{"compound": "reaction AlH(Cp)* → AlH* + (Cp)* on Al/Cu-terminated θ-CuAl2(101)", "method": "r2SCAN+rVV10//rev-vdW-DF2", "remark": "the same calculation in rev-vdW-DF2 missed its lab check; DFT didn't follow the whole path", "intrinsic activation energy of the surface step, from the adsorbed reactant [eV]": 0.59}
{"compound": "aqueous deprotonation reaction [Mn(C2HO4)(H2O)4]⁺ → [Mn(C2O4)(H2O)4] + H⁺", "system": "ligand, in any protonation state: oxalate", "method": "LC-ωPBE-D3(BJ)/SMD//B3LYP-D4 with no outer waters and a literature proton hydration energy", "remark": "the same calculation in ωB97M-V/SMD missed its lab check; the method's mean absolute error on like measurements is 4.1 log units", "−log K_a at 25 °C": 1.1}